With r2SCAN meta-GGA, we obtain for P_C at the Si-core 90° Shockley partial in the basal plane of SiC (silicon carbide) [P63mc, #186] (4H polytype, Burgers vector 1/3⟨1-100⟩, line along ⟨11-20⟩, glide plane (0001), core structure: glide set, with the single-period reconstruction, one defect per 12.3 Å of line) a distance from P to its nearest atom (in the bulk, charge +1) of 2.15 Å and a Löwdin charge of P (in the bulk, charge +1) of -0.11 e.
Calculations on nitrogen at the oxygen position adjacent to an oxygen-site vacancy in beta-gallium oxide (on the O site with 4 Ga neighbours at a mean 2.01 Å and the O site with 3 Ga neighbours at a mean 1.87 Å, net spin 1 μB at charge 0 and 0 μB at charge -1, in a metastable form at charge 0) with HSE06 + one-dimensional multiphonon theory (remark: one charge is never the lowest (negative U); the host also self-traps holes; from an extrapolated curve; other routes probably dominate; such values missed their lab check badly, and real capture can be far faster) yield a direct multiphonon capture cross-section at 300 K (hole capture at charge -1) of 5.5e-17 cm², a direct multiphonon capture cross-section at 150 K (hole capture at charge -1) of 3.2e-17 cm², a direct multiphonon capture cross-section at 450 K (hole capture at charge -1) of 1.3e-16 cm², a direct multiphonon capture coefficient at 300 K (hole capture at charge -1) of 3.3e-10 cm³/s and an activation energy of the capture cross-section near 300 K (hole capture at charge -1) of 0.04 eV.